Simulation summary

formula & space group & case & method & remark & isotropic part of the fluorine-19 hyperfine coupling [MHz] & ¹⁹F axial hyperfine parameter (A∥ − a$_{iso}$)/2 [MHz] \\
\hline
theta-Al2O3 & C2/m & F on O's site next to interstitial H, charge -1, spin 1/2, on the O site with 3 Al at a mean 1.83 Å, about C1 symmetry, nucleus: F with 3 Al at 1.88 to 2.02 Å and 1 H at 2.05 Å, part of the defect, 1.93 Å from the atom with the most spin & HSE06 & this charge is never the stable one; in a test radical the isotropic part was over 25% off the all-electron value & 864 & 51.6 \\